First-principles data

A neutral vacancy on the tin sublattice in alpha-SnO (tin-rich, 32 atoms/cell) was studied in PBE+D3(BJ), where its defect formation enthalpy ΔH$_f$ equals 2.16 eV. A neutral vacancy on the titanium sublattice in C54 TiSi$_2$ (space group Fddd) (silicon-rich, 36 atoms/cell) was studied in DFT-LDA (remark: doubtful: it includes the strain energy of another functional's geometry), where its defect formation enthalpy ΔH$_f$ equals 2.22 eV. Within DFT (PBEsol), a neutral La-on-Fe antisite in LaFe4P12 (space group Im-3) (34-atom cell, from the pure elements) is found to have a defect formation enthalpy ΔH$_f$ of 4.89 eV. Within DFT (PBE), a neutral vacancy on the selenium sublattice (next to 2 Mo and 1 Ta) in a sheet of Mo1 Se4 Ta1 (36-atom cell, chemical potentials of the pure elements) is found to have a defect formation enthalpy ΔH$_f$ of 2.49 eV. A neutral vacancy on the arsenic sublattice (site 2 of 2) in TiP-type ZrAs (space group P6$_3$/mmc) (arsenic-rich, 32 atoms/cell) was studied in DFT (PBE), where its defect formation enthalpy ΔH$_f$ equals 3.65 eV. A neutral Si vacancy in SnSiS4 (space group P-4m2) (24-atom cell, from the pure elements) was studied in r2SCAN+rVV10 (remark: doubtful), where its defect formation enthalpy ΔH$_f$ equals 5.51 eV. A neutral N vacancy in HfWN2 (space group P-6m2) (36-atom cell, from the pure elements) was studied in DFT (PBE), where its defect formation enthalpy ΔH$_f$ equals 1.04 eV. Within PBE+D3(BJ), a neutral vacancy on the sodium sublattice in Li1 Na1 O1 (space group P6$_3$/mmc) (24-atom cell, chemical potentials of the pure elements) (remark: doubtful: it includes the strain energy of another functional's geometry) is found to have a defect formation enthalpy ΔH$_f$ of 2.78 eV. Within MACE-MPA-0 (machine-learned potential), a neutral titanium self-interstitial in N2 Sn1 Ti4 Zn1 (space group P$\bar{6}$m2) (32-atom cell, chemical potentials of the pure elements) is found to have a defect formation enthalpy ΔH$_f$ of 0.95 eV. A neutral vacancy on the arsenic sublattice (site 1 of 2) in Al3 As2 P1 (space group Cc) (36-atom cell, chemical potentials of the pure elements) was studied in DFT (PBE) (remark: doubtful: it includes the strain energy of another functional's geometry), where its defect formation enthalpy ΔH$_f$ equals 3.76 eV. Within PET-MAD-S 1.6 (machine-learned potential), a neutral As-on-Sb antisite in CuPt-ordered Ga2AsSb (space group R3m) (28-atom cell, from the pure elements) is found to have a defect formation enthalpy ΔH$_f$ of -0.47 eV. A neutral Fe vacancy in epsilon-FeSi (space group P213) (32-atom cell, Si-rich) was studied in PET-OMat-S (machine-learned potential), where its defect formation enthalpy ΔH$_f$ equals 0.36 eV. Within r2SCAN meta-GGA, a neutral vacancy on the oxygen sublattice in Ag1 O4 Re1 (space group I4$_1$/a) (24-atom cell, chemical potentials of the pure elements) is found to have a defect formation enthalpy ΔH$_f$ of 3.71 eV. A neutral As-on-P antisite in Al2PAs (space group R3m) (under +1.2% of biaxial strain in the (0001) plane ({111} on the underlying cubic axes), 52-atom cell, from the pure elements) was studied in DFT (PBEsol), where its defect formation enthalpy ΔH$_f$ equals 0.23 eV. Within PET-OMat-S (machine-learned potential), a neutral Ga-on-Sb antisite in GaSb (space group P3m1) (36-atom cell, Ga-rich) is found to have a defect formation enthalpy ΔH$_f$ of 0.63 eV. Within DFT (PBEsol), a neutral vacancy on the indium sublattice in In1 N3 Sc2 (space group Immm) (30-atom cell, chemical potentials of the pure elements) is found to have a defect formation enthalpy ΔH$_f$ of 4.79 eV.